DFT results

Compound	Symmetry	Theory	Plasma frequency [eV]	Rms Fermi velocity [×10⁵ m/s]	Resistivity times mean free path [×10⁻¹⁶ Ω m²]	Lowest plasma frequency [eV]	Highest plasma frequency [eV]	Resistivity times mean free path along best axis [×10⁻¹⁶ Ω m²]
Nb4GaC3	No. 194	r2SCAN	3.52	4.61	19.2	2.87	3.80	16.7
Y2Si	No. 63	r2SCAN	1.73	3.37	58.3	1.46	1.97	44.8
SrAgAu2Ge	Imm2	r2SCAN	4.84	7.03	15.6	4.48	5.13	14.5
IrCuZn3	No. 12	r2SCAN	4.88	7.42	16.6	4.11	5.48	13.1
AuIn4	No. 68	r2SCAN	6.32	10.0	13.2	5.73	6.78	12.1
Pd7InBi2Sb2	No. 12	r2SCAN	4.18	6.02	18.4	2.39	4.94	13.8
CaPt4Ge2	No. 136	r2SCAN	3.83	4.77	17.5	2.98	5.13	10.8
Ba3Mg	No. 63	r2SCAN	1.81	2.78	44.7	1.54	2.23	31.0
Nb2ZnC	No. 194	r2SCAN	2.40	3.32	30.9	2.36	2.47	30.7
NiCuSi	No. 11	r2SCAN	5.93	6.53	9.80	5.23	6.46	8.83
Sr2PdIn2	No. 12	r2SCAN	3.31	4.85	23.7	1.82	4.71	12.7
YCoSi2	No. 63	r2SCAN	4.66	5.53	12.9	2.76	5.74	8.68